ordered Ta0.5Nb0.5N in #25 by TM → cell volume per atom 10.8 Å3/atom
karelianite (vanadium(III) oxide) by r2SCAN+rVV10 → total magnetic moment per atom 0.80 Bohr magnetons per atom
Au1 I2 Rb3 in #139 by AM05 → heat of formation -1.06 eV atom⁻¹
Be1 S1 Te3 Zn3 in #160 by PET-MAD-S 1.6 (machine-learned potential) → heat of formation -0.64 eV atom⁻¹
wurtzite gallium nitride by WC → calculated band gap 1.72 eV [expt.: band gap 3.4 eV (2H)]
ordered Si0.5Sn0.5O2 in #65 by DFT (r2SCAN) → calculated minimum direct energy gap 3.022 eV
Ag1 Co2 Ti3 in #123 by DFT (r2SCAN) → cell volume per atom 14.6 Å3/atom
Ag1 Ge1 In1 O4 in #82 by DFT (r2SCAN) → wavenumber of the lowest-lying optical phonon at the Brillouin zone centre (negative if imaginary) 54.59 1/cm
Cd1 Ga3 Li2 Sc6 in #71 by DFT-PBEsol → bulk elastic modulus 71 GPa
chalcopyrite magnesium silicon nitride in #122 by HSE06+BSE → refractive index at 589 nm including excitonic effects 2.175
Al4 Cu4 Mo3 V1 in #107 by DFT-PBEsol → DOS within ~0.4 eV of E_F 0.477 states/eV per atom, Voigt–Reuss–Hill shear modulus 62.71 GPa, E_VRH 167.0 GPa, maximum zone-centre vibrational frequency of the computational cell 319.7 1/cm, E_mix (ref. VCuAl and MoCuAl, both P4/nmm) 3.281 meV/atom, Poisson's ratio (Voigt–Reuss–Hill average) 0.332
Cr1 Ta1 in #221 by RPA@r2SCAN → heat of formation -0.02 eV atom⁻¹